First-principles data

Calculations on LaCa3Ge4 (No. 44) with DFT-r2SCAN yield a ρ of 4.52 g cm⁻³, a formation energy ΔEcp relative to the most competing phases of 24 meV per atom, an energy of cohesion of 4.01 eV/atom and an electronic DOS g(EF) of 0.51 per eV per atom.

With r²SCAN+rVV10, we obtain for ZrScSb2 (No. 123) a ρ of 6.35 g cm⁻³, a formation energy ΔEcp relative to the most competing phases of 56 meV per atom, an energy of cohesion of 4.87 eV/atom and an electronic DOS g(EF) of 0.48 per eV per atom.

With DFT-r2SCAN, we obtain for AlZr5Si2N (No. 63) a ρ of 5.85 g cm⁻³, a formation energy ΔEcp relative to the most competing phases of 45 meV per atom, an energy of cohesion of 6.17 eV/atom and an electronic DOS g(EF) of 0.61 per eV per atom.

With DFT-r2SCAN, we obtain for Na3Li3BeO4 (P63mc) a ρ of 2.58 g cm⁻³ and an energy of cohesion of 3.95 eV/atom.

With r²SCAN+rVV10, we obtain for PtCaLiSb (No. 216) a ρ of 8.03 g cm⁻³, a formation energy ΔEcp relative to the most competing phases of 139 meV per atom, an energy of cohesion of 4.03 eV/atom and an electronic DOS g(EF) of 0.02 per eV per atom.

Calculations on PtCoFe (No. 107) with DFT-r2SCAN yield a ρ of 13.27 g cm⁻³, a formation energy ΔEcp relative to the most competing phases of 64 meV per atom, an energy of cohesion of 5.23 eV/atom and an electronic DOS g(EF) of 0.54 per eV per atom.

Calculations on V2GdO4 (No. 70) with r²SCAN+U yield a ρ of 6.66 g cm⁻³ and a formation energy ΔEcp relative to the most competing phases of 54 meV per atom.

With DFT-r2SCAN, we obtain for fluorite-type PtSn2 (Fm-3m) a ρ of 10.54 g cm⁻³, a formation energy ΔEcp relative to the most competing phases of -13 meV per atom and an electronic DOS g(EF) of 0.30 per eV per atom.

Calculations on TiGeO4 (No. 18) with r²SCAN+rVV10 yield a ρ of 5.31 g cm⁻³, a formation energy ΔEcp relative to the most competing phases of 43 meV per atom and an energy of cohesion of 5.99 eV/atom.

Calculations on sodium azide (No. 205) with DFT-r2SCAN yield a ρ of 1.97 g cm⁻³, a formation energy ΔEcp relative to the most competing phases of 22 meV per atom and an energy of cohesion of 3.97 eV/atom. Experiment gives NaN3 (hexagonal, R-3m) a density of 1.846 g/cm³ (293 K).

Calculations on Cu2BiO4 (No. 74) with r²SCAN+U yield a ρ of 7.58 g cm⁻³, a formation energy ΔEcp relative to the most competing phases of 162 meV per atom and an electronic DOS g(EF) of 0.11 per eV per atom.

With vdW-DF-cx, we obtain for ScAsO3 (No. 148) a ρ of 3.82 g cm⁻³ and a formation energy ΔEcp relative to the most competing phases of 59 meV per atom.